{"compound": "ordered W0.5Mo0.5SSe", "space_group": "P-6m2", "system": "neutral molybdenum antisite on the sulfur site, 24-atom supercell", "method": "rev-vdW-DF2", "mean outward relaxation of the nearest neighbours around the defect [Å]": -0.073, "maximum host-atom displacement [Å]": 0.078}
{"compound": "InSc2YN4", "space_group": "P2/m", "system": "neutral indium antisite on the scandium site (site 2 of 2), 32-atom supercell", "method": "PBEsol", "mean outward relaxation of the nearest neighbours around the defect [Å]": 0.054, "maximum host-atom displacement [Å]": 0.065}
{"compound": "PdPb2", "space_group": "I4/mcm", "system": "neutral Pd vacancy, 24-atom cell", "method": "r2SCAN", "mean outward relaxation of the nearest neighbours around the defect [Å]": -0.004, "maximum host-atom displacement [Å]": 0.041}
{"compound": "NiCo3Si4", "space_group": "R3", "system": "neutral silicon vacancy (next to 6 Co, 1 Ni and 6 Si), 32-atom supercell", "method": "PBE", "mean outward relaxation of the nearest neighbours around the defect [Å]": -0.015, "maximum host-atom displacement [Å]": 0.123}
{"compound": "Mn3MgLi2O8", "space_group": "R-3m", "system": "neutral lithium vacancy, 28-atom supercell", "method": "PBEsol", "mean outward relaxation of the nearest neighbours around the defect [Å]": 0.043, "maximum host-atom displacement [Å]": 0.060}
{"compound": "ordered Sc0.6In0.2Ga0.2N", "space_group": "Cm", "system": "neutral scandium vacancy (site 3 of 3), 30-atom supercell", "method": "PBEsol", "mean outward relaxation of the nearest neighbours around the defect [Å]": 0.144, "maximum host-atom displacement [Å]": 0.210}
{"compound": "ordered ZnSe0.5Te0.5", "space_group": "Cm", "system": "neutral selenium antisite on the tellurium site, biaxially strained by -1.5% in the (11-20) plane, cell of 32 atoms", "method": "PBEsol", "mean outward relaxation of the nearest neighbours around the defect [Å]": -0.135, "maximum host-atom displacement [Å]": 0.141}
{"compound": "ordered PbS0.5Se0.5", "space_group": "R-3m", "system": "neutral sulfur vacancy, 28-atom supercell", "method": "PBE", "mean outward relaxation of the nearest neighbours around the defect [Å]": -0.015, "maximum host-atom displacement [Å]": 0.071}
{"compound": "NbMoAlC", "space_group": "P-6m2", "system": "neutral Nb vacancy, 32-atom cell", "method": "PBE", "mean outward relaxation of the nearest neighbours around the defect [Å]": -0.079, "maximum host-atom displacement [Å]": 0.085}
{"compound": "Au2Pd", "space_group": "I4/mmm", "system": "neutral palladium vacancy, 27-atom supercell", "method": "PBE", "mean outward relaxation of the nearest neighbours around the defect [Å]": -0.037, "maximum host-atom displacement [Å]": 0.066}
{"compound": "Cs2SbCl6", "space_group": "I4_1/amd", "system": "neutral cesium vacancy, 36-atom supercell", "method": "PBEsol", "mean outward relaxation of the nearest neighbours around the defect [Å]": 0.066, "maximum host-atom displacement [Å]": 0.111}
{"compound": "AuCu3-type lanthanum tristannide", "system": "neutral tin vacancy, 32-atom supercell", "method": "PBEsol", "mean outward relaxation of the nearest neighbours around the defect [Å]": -0.036, "maximum host-atom displacement [Å]": 0.074}
{"compound": "Ge3C", "space_group": "P3m1", "system": "neutral carbon vacancy (site 1 of 2), 32-atom supercell", "method": "PBEsol", "mean outward relaxation of the nearest neighbours around the defect [Å]": -0.167, "maximum host-atom displacement [Å]": 0.559}
{"compound": "ordered Ge1.5Si1.5N4", "space_group": "Pm", "system": "neutral silicon vacancy (site 3 of 3), 28-atom supercell", "method": "PBE", "mean outward relaxation of the nearest neighbours around the defect [Å]": 0.138, "maximum host-atom displacement [Å]": 0.270}
{"compound": "tetratantalum hafnium pentacarbide (HfTa4C5)", "space_group": "Immm", "system": "neutral tantalum vacancy (site 2 of 2), 30-atom supercell", "method": "PBE", "mean outward relaxation of the nearest neighbours around the defect [Å]": 0.073, "maximum host-atom displacement [Å]": 0.091}
{"compound": "Pd4Ni3Co", "space_group": "R-3m", "system": "neutral palladium antisite on the cobalt site, 32-atom supercell", "method": "PBEsol", "mean outward relaxation of the nearest neighbours around the defect [Å]": 0.048, "maximum host-atom displacement [Å]": 0.057}
{"compound": "ordered Sr0.5Ca0.5F2", "space_group": "P4/mmm", "system": "neutral strontium vacancy, 48-atom supercell", "method": "PBEsol", "mean outward relaxation of the nearest neighbours around the defect [Å]": 0.121, "maximum host-atom displacement [Å]": 0.139}
{"compound": "W2TaN3", "space_group": "P-6m2", "system": "neutral tungsten vacancy, 24-atom supercell", "method": "PBE", "mean outward relaxation of the nearest neighbours around the defect [Å]": 0.046, "maximum host-atom displacement [Å]": 0.098}
{"compound": "lanthanum sesquioxide (La2O3)", "space_group": "P-3m1", "system": "neutral oxygen vacancy (4-fold site), biaxially strained by -1% in the (0001) plane, cell of 30 atoms", "method": "PBEsol", "mean outward relaxation of the nearest neighbours around the defect [Å]": 0.067, "maximum host-atom displacement [Å]": 0.139}
{"compound": "ordered PbTe0.25Se0.75", "space_group": "Pm-3m", "system": "neutral tellurium vacancy, 32-atom supercell", "method": "PBEsol", "mean outward relaxation of the nearest neighbours around the defect [Å]": -0.164, "maximum host-atom displacement [Å]": 0.164}
{"compound": "Ti3TaAl8", "space_group": "Imm2", "system": "neutral Al vacancy (site 4 of 8), 24-atom cell", "method": "PBEsol", "mean outward relaxation of the nearest neighbours around the defect [Å]": -0.042, "maximum host-atom displacement [Å]": 0.094}
{"compound": "ordered In0.5Ga0.5As", "space_group": "P3m1", "system": "neutral indium antisite on the gallium site, 36-atom supercell", "method": "PBEsol", "mean outward relaxation of the nearest neighbours around the defect [Å]": 0.133, "maximum host-atom displacement [Å]": 0.133}
{"compound": "Ca2AuAs", "space_group": "Immm", "system": "neutral As vacancy, under -3% of biaxial strain in the (110) plane (on the ordered crystal's own axes), 32-atom cell", "method": "PBEsol", "mean outward relaxation of the nearest neighbours around the defect [Å]": -0.035, "maximum host-atom displacement [Å]": 0.131}
{"compound": "SrCeO3", "space_group": "P3m1", "system": "neutral Sr vacancy, 45-atom cell", "method": "PBE", "mean outward relaxation of the nearest neighbours around the defect [Å]": 0.126, "maximum host-atom displacement [Å]": 0.254}
{"compound": "VTiBe4", "space_group": "F-43m", "system": "neutral beryllium vacancy, 24-atom supercell", "method": "PBEsol", "mean outward relaxation of the nearest neighbours around the defect [Å]": 0.025, "maximum host-atom displacement [Å]": 0.073}
{"compound": "L10 FeNi", "system": "neutral nickel vacancy, 32-atom supercell", "method": "PBEsol", "mean outward relaxation of the nearest neighbours around the defect [Å]": -0.022, "maximum host-atom displacement [Å]": 0.033}
{"compound": "ScInN2", "space_group": "P4/nmm", "system": "neutral Sc vacancy, 32-atom cell", "method": "PBEsol", "mean outward relaxation of the nearest neighbours around the defect [Å]": 0.145, "maximum host-atom displacement [Å]": 0.209}
{"compound": "PtPdTe4", "space_group": "P21/c", "system": "neutral Te vacancy (next to 2 Pd, 1 Pt and 1 Te), 24-atom cell", "method": "r2SCAN", "mean outward relaxation of the nearest neighbours around the defect [Å]": 0.037, "maximum host-atom displacement [Å]": 0.193}
{"compound": "Nb2YLaO8", "space_group": "C2", "system": "neutral niobium vacancy (site 2 of 2), 24-atom supercell", "method": "r2SCAN", "mean outward relaxation of the nearest neighbours around the defect [Å]": -0.515, "maximum host-atom displacement [Å]": 1.889}
{"compound": "ordered In0.75Ga0.25Se", "space_group": "P3m1", "system": "neutral indium vacancy (site 2 of 3), 32-atom supercell", "method": "PBE+D3(BJ)", "mean outward relaxation of the nearest neighbours around the defect [Å]": -0.407, "maximum host-atom displacement [Å]": 1.679}
{"compound": "RhMo", "space_group": "R-3m", "system": "neutral rhodium vacancy, -1% biaxial strain in the (0001) plane (cubic {111}), 32-atom supercell", "method": "PBEsol", "mean outward relaxation of the nearest neighbours around the defect [Å]": -0.021, "maximum host-atom displacement [Å]": 0.030}
{"compound": "Pt2YSi2", "space_group": "P4/nmm", "system": "neutral platinum vacancy (5-fold site), 30-atom supercell", "method": "r2SCAN", "mean outward relaxation of the nearest neighbours around the defect [Å]": -0.244, "maximum host-atom displacement [Å]": 0.291}